First-principles data

Compound, Symmetry, Case, Functional, Theoretical band-gap energy [eV]
trigonal ScHf2N3(11-20) slab, P-3m1, 9.5 Å film, rev-vdW-DF2, 0.00
orthorhombic NiCuAl, Cmcm, -, EV93, 0.00
PtCoGe, P3m1, "(11-20) surface, 4.0 Å film", HSE12s, 0.00
orthorhombic Zr5C4N(001) slab, Immm, 16.4 Å film, HSE06, 0.00
YWO4, C2/c, -, HISS, 0.00
rhombohedral Cs3K3TeS2Se3, R3, -, HSE06, 1.94
rhombohedral Ni3Se2, R32, "(10-10) surface, 8.6 Å film", HSEsol, 0.00
Y6CuSe3S2, C2/m, "(010) surface, 17.8 Å film", HSE06, 0.00